rev-vdW-DF2 run on the reaction CH2C(O)CHC(CH)O* + O* → CH2C(O)CHC(C)O* + OH* on Mo(321) finished: stretched C-H bond length in the TS geometry (bond breaking) = 1.50 Å, forming H-O bond distance at the TS = 1.27 Å, magnitude of the imaginary frequency at the transition state in the rigid-slab approximation = 1498 cm-1, q_ads(TS), net Bader charge = -3.17 e, ΔZPE‡ (forward) = -0.10 eV
rev-vdW-DF2 run on the reaction CH3CHCH* → CH3CCH* + H* on Al/Ni-terminated NiAl(110) finished: stretched C-H bond length in the TS geometry (bond breaking) = 1.65 Å, magnitude of the imaginary frequency at the transition state in the rigid-slab approximation = 741 cm-1, q_ads(TS), net Bader charge = -1.26 e, ΔZPE‡ (forward) = -0.13 eV
rev-vdW-DF2 run on CH₃CHC* dissociation to CH₂CHC* + H* on the Al₃Sc(111) surface exposing both Al and Sc finished: stretched C-H bond length in the TS geometry (bond breaking) = 1.62 Å, magnitude of the imaginary frequency at the transition state in the rigid-slab approximation = 872 cm-1, q_ads(TS), net Bader charge = -2.22 e, ΔZPE‡ (forward) = -0.15 eV
rev-vdW-DF2 run on Cp(ads) → cyclo[CCHCHCHCH](ads) + H(ads) on the W(110) surface finished: stretched C-H bond length in the TS geometry (bond breaking) = 1.63 Å, magnitude of the imaginary frequency at the transition state in the rigid-slab approximation = 1166 cm-1, q_ads(TS), net Bader charge = -1.26 e, ΔZPE‡ (forward) = -0.18 eV
rev-vdW-DF2 run on the reaction CH2C(O)CHCCHC* → CHC(O)CHCCHC* + H* on Ru(0001) finished: stretched C-H bond length in the TS geometry (bond breaking) = 1.66 Å, magnitude of the imaginary frequency at the transition state in the rigid-slab approximation = 850 cm-1, q_ads(TS), net Bader charge = -1.49 e, ΔZPE‡ (forward) = -0.15 eV
rev-vdW-DF2 run on reaction (Cp)* → cyclo[CCHCHCHCH]* + H* on Si-terminated CoSi2(111) precovered with 16.1 Si per nm², slab cell with a surface area of 1.12 nm² (remark: the barrier may be too high, as the path starts above the reactants' lowest state) finished: stretched C-H bond length in the TS geometry (bond breaking) = 1.42 Å, magnitude of the imaginary frequency at the transition state in the rigid-slab approximation = 956 cm-1, q_ads(TS), net Bader charge = -1.11 e, ΔZPE‡ (forward) = -0.20 eV
rev-vdW-DF2 run on splitting of surface-bound CH₂CH into surface-bound CH₂C and one hydrogen adatom on the (001) face of beta-Mo₂N terminated by molybdenum and nitrogen finished: stretched C-H bond length in the TS geometry (bond breaking) = 1.36 Å, magnitude of the imaginary frequency at the transition state in the rigid-slab approximation = 340 cm-1, q_ads(TS), net Bader charge = -1.03 e, ΔZPE‡ (forward) = -0.05 eV
rev-vdW-DF2 run on CH₃(ads) → CH₂(ads) + H(ads) on Si-terminated C54-phase TiSi₂(111) finished: stretched C-H bond length in the TS geometry (bond breaking) = 1.67 Å, magnitude of the imaginary frequency at the transition state in the rigid-slab approximation = 920 cm-1, q_ads(TS), net Bader charge = -1.19 e, ΔZPE‡ (forward) = -0.14 eV
rev-vdW-DF2 run on reaction Cu(acac)2* → Cu(CH3C(O)CHC(CH2)O)(acac)* + H* on Al-terminated θ-CuAl2(001) precovered with 2.7 C2H5 per nm², 1.83 nm² cell, acac: acetylacetonate (remark: the surface itself rearranges) finished: stretched C-H bond length in the TS geometry (bond breaking) = 1.63 Å, magnitude of the imaginary frequency at the transition state in the rigid-slab approximation = 1000 cm-1, q_ads(TS), net Bader charge = -3.07 e, ΔZPE‡ (forward) = -0.16 eV
rev-vdW-DF2 run on loss of one H atom from adsorbed CH₂CNCH₂ to the surface, forming CH₂CNCH* and H*, on Al-terminated RuAl(100) (remark: the barrier may be too low, as DFT didn't follow the whole path) finished: stretched C-H bond length in the TS geometry (bond breaking) = 1.73 Å, magnitude of the imaginary frequency at the transition state in the rigid-slab approximation = 461 cm-1, q_ads(TS), net Bader charge = -2.55 e, ΔZPE‡ (forward) = -0.23 eV
rev-vdW-DF2 run on reaction dmap* → CH3N(CH2)CH2CH(CH3)O* + H* on Ni(111), dmap: 1-dimethylamino-2-propoxide finished: stretched C-H bond length in the TS geometry (bond breaking) = 1.53 Å, magnitude of the imaginary frequency at the transition state in the rigid-slab approximation = 1030 cm-1, q_ads(TS), net Bader charge = -0.61 e, ΔZPE‡ (forward) = -0.18 eV
rev-vdW-DF2 run on the reaction CH3CNCH* → CH2CNCH* + H* on Al/Ir-terminated IrAl(110) finished: stretched C-H bond length in the TS geometry (bond breaking) = 1.50 Å, magnitude of the imaginary frequency at the transition state in the rigid-slab approximation = 801 cm-1, q_ads(TS), net Bader charge = -0.62 e, ΔZPE‡ (forward) = -0.14 eV
rev-vdW-DF2 run on the reaction NiCp2* → Ni(cyclo[CCHCHCHCH])(Cp)* + H* on Ni/Si-terminated NiSi(111) precovered with 2.6 Si per nm², 1.54 nm² cell finished: stretched C-H bond length in the TS geometry (bond breaking) = 1.59 Å, magnitude of the imaginary frequency at the transition state in the rigid-slab approximation = 921 cm-1, q_ads(TS), net Bader charge = -0.67 e, ΔZPE‡ (forward) = -0.21 eV
rev-vdW-DF2 run on H elimination from the CH₃CH(CH₂)CH₃ ligand of Ti(CH₃CH(CH₂)CH₃)Cl₃* to give Ti(CH₃C(CH₂)CH₃)Cl₃* and H* on Al-terminated Al₃Ti(110) (remark: further bonds break past the saddle) finished: stretched C-H bond length in the TS geometry (bond breaking) = 1.51 Å, magnitude of the imaginary frequency at the transition state in the rigid-slab approximation = 510 cm-1, q_ads(TS), net Bader charge = -1.49 e, ΔZPE‡ (forward) = -0.13 eV
rev-vdW-DF2 run on the reaction CHCHCHCCHC* → CCHCHCCHC* + H* on Rh(111) finished: stretched C-H bond length in the TS geometry (bond breaking) = 1.56 Å, magnitude of the imaginary frequency at the transition state in the rigid-slab approximation = 793 cm-1, q_ads(TS), net Bader charge = -0.76 e, ΔZPE‡ (forward) = -0.13 eV
rev-vdW-DF2 run on dissociation of adsorbed CHOH into adsorbed COH and H on Pt(111) finished: stretched C-H bond length in the TS geometry (bond breaking) = 1.34 Å, magnitude of the imaginary frequency at the transition state in the rigid-slab approximation = 280 cm-1, q_ads(TS), net Bader charge = 0.00 e, ΔZPE‡ (forward) = -0.13 eV
rev-vdW-DF2 run on reaction Ir(MeCp)(cod)* → Ir(cyclo[CCH2CH2CHCHCH2CH2CH])(MeCp)* + H* on Ir(111) precovered with 1.2 (MeCp) per nm², 1.61 nm² cell, cod: 1,5-cyclooctadiene (remark: the barrier may be too high, as the path starts above the reactants' lowest state) finished: stretched C-H bond length in the TS geometry (bond breaking) = 1.34 Å, magnitude of the imaginary frequency at the transition state in the rigid-slab approximation = 300 cm-1, q_ads(TS), net Bader charge = -0.04 e, ΔZPE‡ (forward) = -0.24 eV
rev-vdW-DF2 run on formation of CH₃C(O)CHC(CH₂)O* and H* from acac* on the Cu(111) slab, acac: acetylacetonate finished: stretched C-H bond length in the TS geometry (bond breaking) = 1.68 Å, magnitude of the imaginary frequency at the transition state in the rigid-slab approximation = 902 cm-1, q_ads(TS), net Bader charge = -0.92 e, ΔZPE‡ (forward) = -0.19 eV
rev-vdW-DF2 run on loss of one H atom from adsorbed C₂H₄ to the surface, forming CH₂CH* and H*, on Si-terminated TaSi₂(10-12) finished: stretched C-H bond length in the TS geometry (bond breaking) = 1.78 Å, magnitude of the imaginary frequency at the transition state in the rigid-slab approximation = 852 cm-1, q_ads(TS), net Bader charge = -1.59 e, ΔZPE‡ (forward) = -0.14 eV
rev-vdW-DF2 run on CHCCHC* + O* → CCHCC* + OH* on Co(0001) finished: stretched C-H bond length in the TS geometry (bond breaking) = 1.43 Å, forming H-O bond distance at the TS = 1.25 Å, magnitude of the imaginary frequency at the transition state in the rigid-slab approximation = 1630 cm-1, q_ads(TS), net Bader charge = -1.88 e, ΔZPE‡ (forward) = -0.15 eV
rev-vdW-DF2 run on the reaction CH3C(CH)CH2* → CH3C(CH)CH* + H* on Si-terminated Mo3Si(110) finished: stretched C-H bond length in the TS geometry (bond breaking) = 1.73 Å, magnitude of the imaginary frequency at the transition state in the rigid-slab approximation = 770 cm-1, q_ads(TS), net Bader charge = -1.64 e, ΔZPE‡ (forward) = -0.14 eV
rev-vdW-DF2 run on the reaction CHC* → C2* + H* on Si-terminated HfSi(210) (axes b < c < a) finished: stretched C-H bond length in the TS geometry (bond breaking) = 1.87 Å, magnitude of the imaginary frequency at the transition state in the rigid-slab approximation = 676 cm-1, q_ads(TS), net Bader charge = -2.09 e, ΔZPE‡ (forward) = -0.14 eV
rev-vdW-DF2 run on reaction Me-amd* → CH3NC(CH2)NCH3* + H* on Si-terminated NiSi2(111), Me-amd: N,N'-dimethylacetamidinate finished: stretched C-H bond length in the TS geometry (bond breaking) = 1.60 Å, magnitude of the imaginary frequency at the transition state in the rigid-slab approximation = 867 cm-1, q_ads(TS), net Bader charge = -1.48 e, ΔZPE‡ (forward) = -0.20 eV
rev-vdW-DF2 run on reaction Ta(N(CH3)2)5* → Ta(CH3NCH2)(N(CH3)2)4* + H* on N-terminated ε-TaN(10-11) finished: stretched C-H bond length in the TS geometry (bond breaking) = 1.41 Å, magnitude of the imaginary frequency at the transition state in the rigid-slab approximation = 1026 cm-1, q_ads(TS), net Bader charge = -0.48 e, ΔZPE‡ (forward) = -0.16 eV